First-principles data

LC-ωPBE-D3(BJ)/SMD//B3LYP-D4 predicts that the aqueous oxidation of the Si-Si bond of Si(OH)F2-SiH3 (a cluster model of silicon) by H2O2 (3 further explicit waters, etchant at 1 mol/L, multistep oxidation) (remark: this method missed its lab check) has a Gibbs energy barrier at 25 °C (largest rise from the reactants or any minimum reached first) of 93.5 kJ/mol and a log10 of the Eyring rate per bond in s⁻¹ (25 °C, 1 mol/L of etchant) of -3.6. LC-ωPBE-D3(BJ)/SMD//B3LYP-D4 gives the splitting of the Si–Br bond in Si(SiH3)3–Br (a cluster mimicking Si after halogen-based etching) on reaction with HF under aqueous conditions (no further explicit waters, etchant at 1 mol/L, direct path with no adduct) (remark: this method missed its lab check) a Gibbs energy barrier at 25 °C (largest rise from the reactants or any minimum reached first) of 164.6 kJ/mol and a log10 of the Eyring rate per bond in s⁻¹ (25 °C, 1 mol/L of etchant) of -16.0. ωB97M-V/C-PCM//B3LYP-D4 gives the aqueous cleavage of the Si-O bond of SiF3-OPO(OH)2 (a cluster model of phosphosilicate glass) by F⁻ (associative pathway, 3 additional explicit waters, etchant concentration 1 mol/L) (remark: this method missed its lab check) a Gibbs energy barrier at 25 °C (largest rise from the reactants or any minimum reached first, even off the path) of 37.5 kJ/mol and a log10 of the Eyring rate per bond in s⁻¹ (25 °C, 1 mol/L of etchant) of 6.2. LC-ωPBE-D3(BJ)/SMD//B3LYP-D4 gives Si–F cleavage through H3PO4-assisted water attack on Si(OH)3-F in aqueous solution (associative pathway, 3 additional explicit waters, etchant concentration 1 mol/L) (remark: this method missed its lab check) a Gibbs energy barrier at 25 °C (largest rise from the reactants or any minimum reached first) of 74.0 kJ/mol and a log10 of the Eyring rate per bond in s⁻¹ (25 °C, 1 mol/L of etchant) of -0.2. ωB97M-V/C-PCM//B3LYP-D4 predicts that the aqueous cleavage of the Sn-O bond of Sn(CH3)(OH)2-OSn(OH)2CH3 (a cluster model of a tin-oxo resist) by water (helped by NH3) (3 additional explicit water molecules, 1 M etchant, hydrolysis) (remark: this method missed its lab check; rough, as its top isn't a saddle; the metal has fewer neighbors than in many solids, so may react far more easily than its film; the metal may hold too few waters; ωB97M-V's barriers on metals are below measured ones; forms with a further bridge, which can be much lower, were left out) has a Gibbs energy barrier at 25 °C (largest rise from the reactants or any minimum reached first) of 28.6 kJ/mol and a log10 of the Eyring rate per bond in s⁻¹ (25 °C, 1 mol/L of etchant) of 7.8. r²SCAN-D4/SMD//B3LYP-D4 gives the aqueous cleavage of the Si-N bond of Si(OSi(OH)3)(OH)2-NHSiH3 (a cluster model of nitride with silica on it) by HF2⁻ (3 further explicit waters, etchant at 1 mol/L, associative path) (remark: this method missed its lab check; ωB97M-V's Si-N barriers are far below those from measured etch rates) a Gibbs energy barrier at 25 °C (largest rise from the reactants or any minimum reached first) of 38.5 kJ/mol and a log10 of the Eyring rate per bond in s⁻¹ (25 °C, 1 mol/L of etchant) of 6.0. r²SCAN-D4/SMD//B3LYP-D4 gives Si–O scission by HF(aq) + H3O⁺(aq) in borosilicate glass modeled as the Si(OH)3–OB(OH)2 cluster (associative route in 1 M pre-associated etchant with 3 extra explicit solvent waters, an alternative to the lowest-lying route located) (remark: this method missed its lab check) a Gibbs energy barrier at 25 °C (largest rise from the reactants or any minimum reached first) of 54.0 kJ/mol. PBE0-D3(BJ)/SMD//B3LYP-D4 predicts that the aqueous cleavage of the Ge-Si bond of GeH-Si at a corner of a ten-atom cage cut from silicon and capped with H, as on a (111) face, with Si elsewhere (a cluster model of SiGe) by F⁻ (3 further explicit waters, etchant at 1 mol/L, direct path with no adduct) (remark: this method missed its lab check; ωB97M-V's barriers for Ge and SiGe are far above those from measured etch rates) has a Gibbs energy barrier at 25 °C (largest rise from the reactants or any minimum reached first) of 177.6 kJ/mol and a log10 of the Eyring rate per bond in s⁻¹ (25 °C, 1 mol/L of etchant) of -18.3. ωB97M-V/C-PCM//B3LYP-D4 gives the wet-etch step in which aqueous OH⁻ cleaves SiHF2-H at the Si-H bond (associative pathway, 3 additional explicit waters, etchant concentration 1 mol/L) (remark: this method missed its lab check; another path, with a much lower barrier, may be taken instead) a Gibbs energy barrier at 25 °C (largest rise from the reactants or any minimum reached first) of 76.3 kJ/mol and a log10 of the Eyring rate per bond in s⁻¹ (25 °C, 1 mol/L of etchant) of -0.6. ωB97M-V/C-PCM//B3LYP-D4 predicts that Si–Si bond breaking by F⁻ attack on Si(OH)2F-SiH3 in water (cluster model for Si) (with 3 extra explicit water molecules and 1 M etchant, via an associative route other than the lowest route identified) (remark: this method missed its lab check) has a Gibbs energy barrier at 25 °C (largest rise from the reactants or any minimum reached first) of 46.6 kJ/mol. ωB97M-V/SMD//B3LYP-D4 predicts that the aqueous oxidation of the Si-H bond of Si(OSiH3)3-H (a cluster model of silicon's native oxide) by ClO⁻ (stepwise oxidation mechanism, 3 additional explicit waters, etchant concentration 1 mol/L) (remark: this method missed its lab check) has a Gibbs energy barrier at 25 °C (largest rise from the reactants or any minimum reached first) of 70.8 kJ/mol, a log10 of the Eyring rate per bond in s⁻¹ (25 °C, 1 mol/L of etchant) of 0.4 and a log10 of the second-order Eyring rate constant per bond in L mol⁻¹ s⁻¹ (25 °C, dilute limit) of 0.4. LC-ωPBE-D3(BJ)/SMD//B3LYP-D4 gives HF-induced Ge–O bond rupture in the germanium model cluster Ge(GeH3)3–OH in aqueous media (direct mechanism with no adduct intermediate, 3 additional explicit waters, etchant concentration 1 mol/L) (remark: this method missed its lab check) a Gibbs energy barrier at 25 °C (largest rise from the reactants or any minimum reached first) of 74.4 kJ/mol and a log10 of the Eyring rate per bond in s⁻¹ (25 °C, 1 mol/L of etchant) of -0.2.